Calculated properties

PET-OMat-S+D3(BJ) (machine-learned potential) run on monoclinic Ag2CdSiS2Se2 (space group C2), As at the Se position, 1 of 8 replaced finished: substitution energy = 1.35 eV
MS-PBEl run on Hf2WSi2 (space group P4/mbm), (100) surface, 13.2 Å film finished: work function = 3.99 eV
HISS run on monoclinic ordered In0.375Ga0.625N (space group Pm), neutral N interstitial, 32-atom host supercell finished: calculated widest gap near the Fermi level = 2.081 eV, calculated gap between filled and empty levels = 2.081 eV, net spin moment of the cell = 1 μB, largest spin moment on one atom = 0.268 μB
hybrid DFT (HSE06) run on VCu2, (101)-oriented film, thickness ≈ 10 Å, indexed as {331} in the underlying cubic cell finished: work function = 4.33 eV
sX-LDA run on rhombohedral CsBiSTe (11-20) surface (space group R3m), 10.9 Å thick layer finished: calculated band gap = 1.58 eV
PBEsol+DMFT run on hexagonal MgNiP (space group P6_3/mmc) finished: largest lasting moment of a d shell in the paramagnet = 0.070 μB, largest instantaneous moment of a d shell = 0.941 μB
DFT (r2SCAN) run on tetragonal Y2Pd4ZnSi3 (space group P-4m2), Ag at the Zn position, 1 of 4 replaced finished: density of states within about 0.4 eV of the Fermi level = 0.517 states/eV per atom
HISS run on KTaO3 (space group R-3), (11-20) surface, 10.9 Å film finished: electron affinity = 1.32 eV
hybrid DFT (HSE06) run on tetragonal MnFeSi4 (space group P4/mmm), Ga at the Si position (next to 4 Mn and 1 Si), 1 of 36 replaced (remark: doubtful: it includes the strain energy of another functional's geometry) finished: substitution energy = -0.18 eV
DFT (r2SCAN) run on Nb3MoRu2 (space group P4/mmm), (110) surface, 4.5 Å film finished: surface energy = 2.37 J/m²
DFT (PBEsol) run on Au3Ag2In4 (space group P3m1), (11-20) surface, 6.7 Å film (remark: doubtful) finished: density of states within about 0.2 eV of the Fermi level = 0.468 states/eV per atom
DFT (r2SCAN) run on ScPS4 (scandium thiophosphate), neutral S-site vacancy (site 4 of 4) in a sheet, 36-atom cell, chemical potentials of the pure elements finished: defect formation energy = 1.60 eV